{"formula": "Ba2RuInO6", "sg": "Fm-3m", "xc": "DFT (PBEsol)", "remark": "not the ground state; doubtful: the gap is so narrow that the bands may be inverted", "conduction-band effective mass [m0]": 1.41}
{"formula": "anti-Ruddlesden-Popper Ca4Sb2O", "xc": "DFT (PBEsol)", "remark": "without LO-TO splitting", "highest phonon wavenumber at q = 0 (without LO–TO splitting) [1/cm]": 342}
{"formula": "CdSnO3", "sg": "Cmcm", "xc": "WC", "conduction-band effective mass [m0]": 0.14}
{"formula": "Ca3GaN3", "sg": "P4/mmm, No. 123", "xc": "rSCAN", "remark": "doubtful: it includes the strain energy of another functional's geometry", "heat of formation [eV atom⁻¹]": -0.9}
{"formula": "NiZnAs", "sg": "F-43m, No. 216", "xc": "MACE-MPA-0 (machine-learned potential)", "longitudinal sound speed in the polycrystalline material [km/s]": 4.563, "shear sound speed (polycrystalline) [km/s]": 2.028, "Debye temperature ΘD from the average sound velocity [K]": 273.2}
{"formula": "Ti2ZrN3", "sg": "I4/mmm, No. 139", "xc": "r2SCAN meta-GGA", "bulk modulus B [GPa]": 271}
{"formula": "Ti3WNi2", "sg": "P4/mmm, No. 123", "xc": "r2SCAN meta-GGA", "calculated electronic band gap [eV]": 0.0}
{"formula": "AgMn2TlTe4", "sg": "I-42m", "xc": "SevenNet-l3i5 (machine-learned potential)", "remark": "without LO-TO splitting", "highest phonon wavenumber at q = 0 (without LO–TO splitting) [1/cm]": 177}